Calculations on the band of the O-H stretch of weakly hydrogen-bonded OH bonded to Si (the higher in wavenumber of 2 such; one mode per cell) at the reacting site before the step Hf-O-H* + TiCl4 → Hf-O-TiCl3* + HCl (earlier: HfCl4 binds at O-H and loses Cl as HCl, then H2O replaces the grafted group's Cl with OH, releasing HCl (three times)) on α-cristobalite SiO2(101) with 4.9 single silanols per nm² (1.6 nm² cell) with rev-vdW-DF2 (remark: not checked against measurements) yield an infrared intensity (per cell, field normal to the surface) of 2.8 km/mol.